Calculated properties

When ScRh6C2S2 (Pm, No. 6) (ε_biax = +3% in the (100) plane, all other strains zero) is calculated with DFT (PBEsol), the mean nearest-neighbour distance is 2.102 Å, the shortest Sc–neighbor distance in the first coordination shell is 2.473 Å and the longest Sc bond length in the first coordination shell is 2.556 Å. When YGa4N5 (R-3m, No. 166) (keeping the YSc4N5 lattice) is calculated with DFT (PBEsol), the mean nearest-neighbour distance is 2.259 Å and the average of the 6 shortest interatomic distances from the Ga site is 2.251 Å. We ran DFT (PBEsol) on TlGaBi2 (P-4m2) (on the lattice of InGaBi2) and found that its mean nearest-neighbour distance is 3.211 Å and its average of the 12 shortest interatomic distances from the Tl site is 3.388 Å. When AlBiFe2O6 (R3, No. 146) (+1.5% [0001] uniaxial strain, lateral dimensions fixed) is calculated with DFT (PBEsol), the mean nearest-neighbour distance is 1.970 Å, the shortest O–neighbor distance in the first coordination shell is 1.915 Å and the longest O bond length in the first coordination shell is 2.131 Å. When ScN (P6_3mc, No. 186) (keeping the GaN lattice) is calculated with DFT (PBE), the mean nearest-neighbour distance is 1.962 Å and the average of the 4 shortest interatomic distances from the Sc site is 1.970 Å. We ran DFT (PBE) on trigonal Mg3Sb2 (keeping the Mg3Bi2 lattice) and found that its mean nearest-neighbour distance is 2.966 Å and its average of the 7 shortest interatomic distances from the Sb site is 3.049 Å. We ran DFT (PBE) on a sheet of Sn3GeSSe2Te (on the lattice of Pb3GeSSe2Te) and found that its mean nearest-neighbour distance is 2.667 Å, its out-of-plane distance between the outermost atoms is 3.070 Å and its average of the 5 shortest interatomic distances from the Sn site is 3.044 Å. We ran DFT (PBE) on a two-dimensional crystal of SnS2 (under an in-plane biaxial strain of +0.75%) and found that its mean nearest-neighbour distance is 2.605 Å, its out-of-plane distance between the outermost atoms is 2.939 Å, its shortest Sn–neighbor distance in the first coordination shell is 2.605 Å and its longest Sn bond length in the first coordination shell is 2.605 Å.